Computed values

a gas-phase ligand-exchange intermediate (reactants MoO2Br2 + AlI3, products MoO2BrI + AlBrI2) (singlet, both breaking and forming bonds present) was studied in ωB97X-D3(BJ), where its distance between the Mo and Br atoms whose bond is broken in the reaction equals 2.70 angstrom, its Mo-Br Mayer bond order (bond broken by the reaction) equals 0.57, its distance between the Al and I atoms whose bond is broken in the reaction equals 2.59 angstrom, its Al-I Mayer bond order (bond broken by the reaction) equals 0.67, its Mo-I internuclear distance for the bond formed in going from reactants to products equals 2.77 angstrom and its bond order (Mayer) of the Mo–I bond formed on going from reactants to products equals 0.77.
Within ωB97X-D3(BJ), gas-phase ligand exchange between MoO2Br2 and AlCl3 to form MoO2BrCl and AlBrCl2 is found to have a distance between the Mo and Br atoms of the reacting bond in the first reactant of 2.38 angstrom, a Mayer bond order of the first reactant's reacting molybdenum–bromine bond of 1.03, a Mo Hirshfeld charge (first reactant) of 0.83 e, a length of the reacting Al–Cl bond in the second reactant of 2.07 angstrom, a MBO(Al–Cl) for the reacting bond in the second reactant of 1.27 and a q_Hirshfeld(Al) in reactant 2 of 0.54 e.
Within ωB97X-D3(BJ), gaseous MoBr⁺ (quintet, cation of: molybdenum monobromide) is found to have a distance between Mo and Br of 2.351 angstrom.
Within ωB97X-D3(BJ), gaseous MoBr2(CO) (name: dibromo(carbonyl)molybdenum) is found to have a Mo(center)–Br(ligand) distance of 2.443 angstrom, a distance between Mo and C of 2.049 angstrom, a Br–Mo–Br angle of 147 degrees, a Br-Mo-C bond angle (min.) of 106 degrees and a widest angle at molybdenum between Mo–Br and Mo–C bonds of 107 degrees.
Within ωB97X-D3(BJ), the reactant complex (RC) of the protolysis MoO2Br2(g) + H2O2(g) → MoO2(OOH)Br(g) + HBr(g) (multiplicity = 1) is found to have a distance between the Mo and Br atoms whose bond is broken in the reaction of 2.42 angstrom, a Mo-Br Mayer bond order (bond broken by the reaction) of 0.98, a distance between the H and O atoms whose bond is broken in the reaction of 0.97 angstrom, a H-O Mayer bond order (bond broken by the reaction) of 0.95, a Mo-O internuclear distance for the bond formed in going from reactants to products of 2.55 angstrom and a bond order (Mayer) of the Mo–O bond formed on going from reactants to products of 0.24.
the prereaction complex for the ligand exchange MoBr4(g) + Al(CH3)2Cl(g) → MoBr3Cl(g) + Al(CH3)2Br(g) (triplet state) was studied in ωB97X-D3(BJ), where its distance between the Mo and Br atoms whose bond is broken in the reaction equals 2.46 angstrom, its Mo-Br Mayer bond order (bond broken by the reaction) equals 0.86, its distance between the Al and Cl atoms whose bond is broken in the reaction equals 2.11 angstrom, its Al-Cl Mayer bond order (bond broken by the reaction) equals 1.17, its Mo-Cl internuclear distance for the bond formed in going from reactants to products equals 3.99 angstrom and its bond order (Mayer) of the Mo–Cl bond formed on going from reactants to products equals 0.00.
the reactant complex of the gas-phase reaction MoO2Br2 + Si(OCH3)(OSiH3)3 → MoO2(OSi(OSiH3)3)Br + CH3Br (singlet; second reactant: a molecular model of a methoxy group; surface modeled: silica) was studied in ωB97X-D3(BJ), where its distance between the Mo and Br atoms whose bond is broken in the reaction equals 2.42 angstrom, its Mo-Br Mayer bond order (bond broken by the reaction) equals 1.03, its distance between the C and O atoms whose bond is broken in the reaction equals 1.44 angstrom, its C-O Mayer bond order (bond broken by the reaction) equals 0.84, its Mo-O internuclear distance for the bond formed in going from reactants to products equals 2.42 angstrom and its bond order (Mayer) of the Mo–O bond formed on going from reactants to products equals 0.17.
the gas-phase ligand exchange MoO2Br2 + SiH2Cl2 → MoH(O)2Br + SiHBrCl2 was studied in ωB97X-D3(BJ), where its distance between the Mo and Br atoms of the reacting bond in the first reactant equals 2.38 angstrom, its Mayer bond order of the first reactant's reacting molybdenum–bromine bond equals 1.03, its Mo Hirshfeld charge (first reactant) equals 0.83 e, its length of the reacting Si–H bond in the second reactant equals 1.47 angstrom, its MBO(Si–H) for the reacting bond in the second reactant equals 0.94 and its q_Hirshfeld(Si) in reactant 2 equals 0.35 e.